Computed values

Task: estimate the GGA-PBEsol result for a neutral Sb-on-Zn antisite defect in MgZnGe2Sb4 (I-4) (32-atom host supercell).
Answer: mean outward relaxation of the nearest neighbours around the defect 0.260 Å and maximum change in position of a host atom 0.272 Å

Task: estimate the DFT-LDA result for a neutral vanadium vacancy in rutile VO2 (P42/mnm) (24-atom host supercell).
Answer: mean outward relaxation of the nearest neighbours around the defect 0.101 Å and maximum change in position of a host atom 0.273 Å

Task: estimate the r²SCAN result for a neutral Sr vacancy in cubic SrTiO3 (Pm-3m) (40-atom host supercell).
Answer: mean outward relaxation of the nearest neighbours around the defect 0.079 Å and maximum change in position of a host atom 0.079 Å

Task: estimate the GGA-PBEsol result for a neutral Co vacancy in fct CoPt (32-atom host supercell).
Answer: mean outward relaxation of the nearest neighbours around the defect -0.005 Å and maximum change in position of a host atom 0.030 Å

Q: What does PBE+D3(BJ) give for a neutral Mo-on-W antisite defect in ordered W0.5Mo0.5Se2 (P-6m2) (24-atom host supercell)?
A: The mean outward relaxation of the nearest neighbours around the defect is -0.003 Å and the maximum change in position of a host atom is 0.006 Å.

Q: What does GGA-PBEsol give for a neutral Pd vacancy in beta-MgPd3 (32-atom host supercell)?
A: The mean outward relaxation of the nearest neighbours around the defect is -0.037 Å and the maximum change in position of a host atom is 0.061 Å.

Q: What does GGA-PBEsol give for a neutral As-on-Ga antisite defect (site 5 of 5) in InGa5P2As4 (Pm) (24-atom host supercell)?
A: The mean outward relaxation of the nearest neighbours around the defect is 0.100 Å and the maximum change in position of a host atom is 0.195 Å.

Task: estimate the GGA-PBEsol result for a neutral Sb vacancy (next to 1 Al and 3 Ga) in ordered Ga0.5Al0.5Sb (P3m1) (36-atom host supercell).
Answer: mean outward relaxation of the nearest neighbours around the defect -0.412 Å and maximum change in position of a host atom 0.774 Å

Q: What does GGA-PBEsol give for a neutral P-on-Ga antisite in InGaAl2P4 (R3m) (32-atom cell)?
A: The mean outward relaxation of the nearest neighbours around the defect is -0.042 Å and the maximum change in position of a host atom is 0.135 Å.

Q: What does PBE+D3(BJ) give for a neutral W vacancy (next to 3 S and 3 Te) in ordered WS1.5Te0.5 (P3m1) (24-atom host supercell)?
A: The mean outward relaxation of the nearest neighbours around the defect is -0.040 Å and the maximum change in position of a host atom is 0.303 Å.

Task: estimate the GGA-PBE result for a neutral Nb vacancy in TaNbO5 (Pm) (28-atom host supercell).
Answer: mean outward relaxation of the nearest neighbours around the defect 0.329 Å and maximum change in position of a host atom 1.408 Å

Q: What does GGA-PBE give for a neutral O vacancy (site 4 of 4) in CaGa4O7 (C2/c) (24-atom cell)?
A: The mean outward relaxation of the nearest neighbours around the defect is -0.173 Å and the maximum change in position of a host atom is 0.225 Å.

Q: What does GGA-PBE give for a neutral Na vacancy in NaAg2 (Fd-3m) (24-atom cell)?
A: The mean outward relaxation of the nearest neighbours around the defect is -0.022 Å and the maximum change in position of a host atom is 0.171 Å.

Task: estimate the GGA-PBE result for a neutral N vacancy (next to 6 Al) in ordered Al0.75In0.25N (Pm-3m) (32-atom host supercell).
Answer: mean outward relaxation of the nearest neighbours around the defect 0.049 Å and maximum change in position of a host atom 0.049 Å

Task: estimate the GGA-PBEsol result for a neutral Cu vacancy in PtCuNi (F-43m) (24-atom host supercell).
Answer: mean outward relaxation of the nearest neighbours around the defect -0.234 Å and maximum change in position of a host atom 0.663 Å

Q: What does GGA-PBEsol give for a neutral Te-on-Pb antisite defect (next to 2 Se and 4 Te) in Pb2Sn4Se3Te3 (P2/m) (24-atom host supercell)?
A: The mean outward relaxation of the nearest neighbours around the defect is 0.008 Å and the maximum change in position of a host atom is 0.255 Å.

Q: What does GGA-PBE give for a neutral Ta vacancy (site 1 of 3) in Ti3Ta3C4Si2 (P3m1) (48-atom host supercell)?
A: The mean outward relaxation of the nearest neighbours around the defect is -0.001 Å and the maximum change in position of a host atom is 0.154 Å.

Task: estimate the GGA-PBEsol result for a neutral Sr vacancy in BaSrAl2As2 (Pm) (24-atom host supercell).
Answer: mean outward relaxation of the nearest neighbours around the defect -0.013 Å and maximum change in position of a host atom 0.204 Å

Task: estimate the GGA-PBEsol result for a neutral N vacancy (next to 2 Ge and 2 Si) in ordered Ge1.5Si1.5N4 (R-3m) (28-atom host supercell).
Answer: mean outward relaxation of the nearest neighbours around the defect -0.021 Å and maximum change in position of a host atom 0.182 Å

Task: estimate the GGA-PBE result for a neutral Ti vacancy in orthorhombic perovskite BaTiO3 (30-atom host supercell).
Answer: mean outward relaxation of the nearest neighbours around the defect 0.223 Å and maximum change in position of a host atom 0.403 Å

Task: estimate the GGA-PBEsol result for a neutral Ge vacancy (site 1 of 3) in ordered Ge0.375Si0.625 (R3m) (32-atom host supercell).
Answer: mean outward relaxation of the nearest neighbours around the defect -0.209 Å and maximum change in position of a host atom 0.215 Å

Q: What does GGA-PBE give for a neutral C vacancy (site 1 of 7) in Si8C7Ge (Pm) (32-atom cell)?
A: The mean outward relaxation of the nearest neighbours around the defect is -0.083 Å and the maximum change in position of a host atom is 0.244 Å.

Task: estimate the PBE+D3(BJ) result for a neutral Te vacancy (6-fold site) in In3Te4 (R-3m) (28-atom cell).
Answer: mean outward relaxation of the nearest neighbours around the defect 0.100 Å and maximum change in position of a host atom 0.238 Å

Task: estimate the GGA-PBE result for a neutral O vacancy (site 1 of 4) in ordered Mg0.25Zn0.75O (R3m) (32-atom host supercell).
Answer: mean outward relaxation of the nearest neighbours around the defect -0.161 Å and maximum change in position of a host atom 0.245 Å